DFT results

When alpha-bismuth iron oxide is calculated with PBEsol+U, the largest longitudinal e is 4.01 C/m², the largest longitudinal d is 48.0 pC/N, the largest shear d is 91.0 pC/N, the size of hydrostatic d is 22.5 pC/N, the largest longitudinal g is 82.3 mV m/N and the largest thickness coupling k2 is 22.3 %.
When rhombohedral F3 Mo1 Na3 O3 (#146) is calculated with r²SCAN, the largest longitudinal e is 0.48 C/m², the largest longitudinal d is 8.3 pC/N, the largest shear d is 8.2 pC/N, the size of hydrostatic d is 5.0 pC/N, the largest longitudinal g is 146 mV m/N and the largest thickness coupling k2 is 5.9 %.
When tetragonal Hg1 Mg1 S2 (#115) is calculated with r²SCAN, the largest longitudinal e is 0.53 C/m², the largest longitudinal d is 10.5 pC/N, the largest shear d is 19.4 pC/N, the size of hydrostatic d is 0.0 pC/N, the largest longitudinal g is 90.3 mV m/N and the largest thickness coupling k2 is 2.7 %.
We ran r2SCAN and HSE06 on hexagonal Mn1 Na6 S4 (#186) and found that its largest longitudinal e is 0.35 C/m², its largest longitudinal d is 9.7 pC/N, its largest shear d is 12.6 pC/N, its size of hydrostatic d is 1.8 pC/N, its largest longitudinal g is 130 mV m/N and its largest thickness coupling k2 is 3.3 %.
When orthorhombic Al4 Ba1 O8 Sr1 (#44) is calculated with r²SCAN, the largest longitudinal e is 1.19 C/m², the largest longitudinal d is 10.1 pC/N, the largest shear d is 11.3 pC/N, the size of hydrostatic d is 5.1 pC/N, the largest longitudinal g is 102 mV m/N and the largest thickness coupling k2 is 9.8 %.
When HfZr2Ni4Bi4 (I-42m) is calculated with r²SCAN, the largest longitudinal e is 0.15 C/m², the largest longitudinal d is 1.4 pC/N, the largest shear d is 2.6 pC/N, the size of hydrostatic d is 0.0 pC/N, the largest longitudinal g is 6.4 mV m/N and the largest thickness coupling k2 is 0.1 %.
We ran r2SCAN+rVV10 and r2SCAN on tetragonal Al1 In1 Se4 Zn1 (#82) and found that its largest longitudinal e is 0.23 C/m², its largest longitudinal d is 3.7 pC/N, its largest shear d is 8.3 pC/N, its size of hydrostatic d is 0.0 pC/N, its largest longitudinal g is 44.8 mV m/N and its largest thickness coupling k2 is 0.8 %.
We ran r²SCAN on orthorhombic Ge1 K1 N1 O1 (#29) and found that its largest longitudinal e is 0.10 C/m², its largest longitudinal d is 1.6 pC/N, its largest shear d is 2.9 pC/N, its size of hydrostatic d is 0.5 pC/N, its largest longitudinal g is 27.9 mV m/N and its largest thickness coupling k2 is 0.1 %.
We ran r2SCAN+rVV10 and r2SCAN on orthorhombic Bi1 H1 O6 Se2 (#36) and found that its largest longitudinal e is 0.32 C/m².
We ran r²SCAN on LaAuSn (F-43m) and found that its largest longitudinal e is 0.39 C/m², its largest longitudinal d is 7.5 pC/N, its largest shear d is 13.1 pC/N, its size of hydrostatic d is 0.0 pC/N, its largest longitudinal g is 31.9 mV m/N and its largest thickness coupling k2 is 0.6 %.
We ran r²SCAN on triclinic Hf2 N2 O1 (#1) and found that its largest longitudinal e is 0.28 C/m², its largest longitudinal d is 1.2 pC/N, its largest shear d is 2.2 pC/N, its size of hydrostatic d is 0.3 pC/N, its largest longitudinal g is 5.4 mV m/N and its largest thickness coupling k2 is 0.1 %.
When rhombohedral Ca1 Hf1 S6 Sc2 (#146) is calculated with r²SCAN, the largest longitudinal e is 0.26 C/m², the largest longitudinal d is 3.6 pC/N, the largest shear d is 6.7 pC/N, the size of hydrostatic d is 0.2 pC/N, the largest longitudinal g is 21.1 mV m/N and the largest thickness coupling k2 is 0.3 %.
When La3ZnAlS7 (P63) is calculated with r²SCAN, the largest longitudinal e is 1.23 C/m², the largest longitudinal d is 42.9 pC/N, the largest shear d is 45.8 pC/N, the size of hydrostatic d is 12.0 pC/N, the largest longitudinal g is 211 mV m/N and the largest thickness coupling k2 is 14.4 %.
When CaB3O5(OH) (Pna21) is calculated with r²SCAN, the largest longitudinal e is 0.84 C/m², the largest longitudinal d is 4.9 pC/N, the largest shear d is 5.6 pC/N, the size of hydrostatic d is 3.3 pC/N, the largest longitudinal g is 66.2 mV m/N and the largest thickness coupling k2 is 5.0 %.
We ran r²SCAN on GaAl2N3 (Cm) and found that its largest longitudinal e is 1.17 C/m², its largest longitudinal d is 3.8 pC/N, its largest shear d is 4.9 pC/N, its size of hydrostatic d is 0.4 pC/N, its largest longitudinal g is 42.0 mV m/N and its largest thickness coupling k2 is 3.9 %.
When orthorhombic In1 Sc1 Te3 (#36) is calculated with r2SCAN+rVV10 and r2SCAN, the largest longitudinal e is 0.27 C/m², the largest longitudinal d is 4.6 pC/N, the largest shear d is 8.5 pC/N, the size of hydrostatic d is 5.4 pC/N, the largest longitudinal g is 30.8 mV m/N and the largest thickness coupling k2 is 0.7 %.